Calculated properties

At the rev-vdW-DF2 level, Mo2TiSi3 [Amm2, orthorhombic] (-1.5% strain applied along the [010] axis) shows a density of states N(E) averaged over approximately EF ± 0.2 eV of 0.160 states/eV per atom, an E_strain of 3.088 meV/atom and a tension-positive uniaxial stress of -4.674 GPa. According to PET-OMAD-S (machine-learned potential), AuGeAs2 [C2/m, monoclinic] (at p = 20 GPa) (remark: doubtful: it relaxed to a cell whose proportions differ from the given one's by over 8%) has a cell volume per atom of 16 Å3/atom. At the HSE06 level, Y2PtTe [R3m, rhombohedral] shows a calculated band gap Eg of 0.0 eV. According to HSE06, anti-NiAs-type NbN (+0.75% strain applied along the [1-100] axis) has a density of states N(E) averaged over approximately EF ± 0.2 eV of 0.130 states/eV per atom, an E_strain of 1.073 meV/atom and a tension-positive uniaxial stress of 4.364 GPa. According to r2SCAN+rVV10, NiRe2O8 [P-3m1, trigonal] has a cell volume per atom of 15 Å3/atom. At the PET-OMat-S (machine-learned potential) level, Cd2Mg2SeTe3 [P3m1] shows a cell volume per atom of 33 Å3/atom. At the HSE06+D3(BJ) level, HfSSe [P3m1, trigonal] (-0.8% isotropic strain within the (0001) plane) shows a calculated band gap Eg of 0.7 eV. According to TPSS, Mg2Si3 [Pnnm, orthorhombic] has a ΔEf of 0.2 eV atom⁻¹. According to PET-OMAD-S (machine-learned potential), HgTl [Pm-3m, cubic] (remark: without LO-TO splitting) has a highest optical phonon frequency at Γ of 60 cm^-1. According to PBEsol, RbAgTiF6 [P312] (on the lattice of KAgTiF6) has a lowest optical phonon frequency at Γ (imaginary shown as negative) of -39.03 cm^-1, a one-third of the trace of the high-frequency dielectric tensor of 2.414, a directionally averaged long-wavelength refractive index of 1.554 and a double refraction (ne − no) of -0.127. According to r2SCAN, Cs2PdF3Cl [Amm2, orthorhombic] has a lowest optical phonon frequency at Γ (imaginary shown as negative) of 54.37 cm^-1, a one-third of the trace of the high-frequency dielectric tensor of 2.456 and a directionally averaged long-wavelength refractive index of 1.567. According to TASK, Li2ScF5 [Immm] (at 6 GPa) has a calculated band gap Eg of 8.0 eV.